Simulation summary

pristine (-111) facet of m-HfO2, surface Hf atom (bonded to 6 O, and to C of the adsorbate; 0.9 Å below the adsorbate-free surface's top heavy atom) beside intact adsorbed ZnEt2, adsorbed at a surface density of 0.76 × 10¹⁴ per cm²; r2SCAN ΔSCF on r2SCAN+rVV10 geometries (remark: its lab check passed, but had no case like this; less sure for a transition metal in a compound); core-level Hf 4f7/2 binding-energy shift (relative to the substrate's own line): 0.02 eV; initial-state part of the Hf 4f7/2 shift (relative to the substrate's own line): 0.00 eV; final-state (screening) part of the Hf 4f7/2 shift (relative to the substrate's own line): 0.02 eV